Simulation summary

At the DFT (PBEsol) level, Cd2HgSSe2 (100) (I-4m2, #119) (film 6.4 angstroms in thickness) shows an ionisation energy of 5.48 eV. According to DFT (PBEsol), RbLiPbCl6 (11-20) (P312, #149) (film 13.2 angstroms in thickness) has an ionisation energy of 6.64 eV. At the DFT (r2SCAN) level, a 2D sheet of HfZr2S3Se3 (remark: doubtful) shows an ionisation energy of 6.26 eV. According to DFT (r2SCAN), Sr2AuBi (110) (Fm-3m, #225) (film 8.3 angstroms in thickness) has an ionisation energy of 3.16 eV. At the HSE12 level, the point defect Br_I (2-fold site) in a sheet of ScOI (12.5% Br substitution) (remark: doubtful) shows an ionisation energy of 6.59 eV. At the HISS level, a 2D sheet of Hf2SnS6 shows an ionisation energy of 7.74 eV. At the DFT (r2SCAN) level, the (11-20) surface of RbGeO6I (P312) (7.6 Å film) shows an ionisation energy of 6.71 eV. At the DFT (PBEsol) level, TiGeO4 (100) (I-4m2, #119) (film 5.6 angstroms in thickness) shows an ionisation energy of 6.78 eV. At the hybrid DFT (HSE06) level, half-Heusler LiZnAs (110) (film 8.3 angstroms in thickness) shows an ionisation energy of 4.40 eV. At the DFT (r2SCAN) level, the (010) surface of GaO (Immm) (9.9 Å film) shows an ionisation energy of 5.52 eV. At the HSE12 level, a sheet of CuC4N2H4Cl2 shows an ionisation energy of 7.18 eV. At the AM05 level, LaAuO (101) (P4/nmm, #129) (film 3.5 angstroms in thickness) shows an ionisation energy of 3.55 eV. At the DFT (r2SCAN) level, the (010) surface of La2ZnIrO6 (P21/c) (5.7 Å film) shows an ionisation energy of 4.79 eV. According to HISS, GaVO4 (001) (C2/m, #12) (film 18.6 angstroms in thickness) has an ionisation energy of 8.49 eV. At the OFR2 level, RbAgGaF6 (100) (C2, #5) (film 11.5 angstroms in thickness) shows an ionisation energy of 6.99 eV. According to BEEF-vdW, ZrTi2GeO8 (010) (Cmm2, #35) (film 9.9 angstroms in thickness) has an ionisation energy of 7.33 eV. At the hybrid DFT (HSE06) level, the point defect Cu_Mn in a sheet of Ca2MnI6 (sublattice concentration 1/4) (remark: doubtful: the cell's symmetry or starting geometry may have kept it from a lower structure) shows an ionisation energy of 6.88 eV. At the HISS level, ordered In0.2Al0.8P (100) (I-4, #82) (film 17.5 angstroms in thickness) shows an ionisation energy of 5.67 eV. According to hybrid DFT (HSE06), Cs2PbF2Cl2 (100) (I4/mmm, #139) (film 7.3 angstroms in thickness) has an ionisation energy of 5.82 eV. At the DFT (r2SCAN) level, a 2D sheet of GeSb2Te4 (R3m, #160) (2 monolayers) (remark: doubtful) shows an ionisation energy of 5.19 eV. At the DFT (r2SCAN) level, Cs4RhO4 (100) (I4/m, #87) (film 4.3 angstroms in thickness) (remark: not the ground state) shows an ionisation energy of 1.97 eV. According to DFT (r2SCAN), Ta2SnO6 (110) (C2/m, #12) (film 10.6 angstroms in thickness) has an ionisation energy of 7.33 eV. According to DFT (LDA), CdHg2Se3 (010) (Cc, #9) (film 6.5 angstroms in thickness) has an ionisation energy of 5.43 eV. According to DFT (LDA), RbAgF2 (10-10) (R-3m, #166) (film 7.1 angstroms in thickness) has an ionisation energy of 5.38 eV.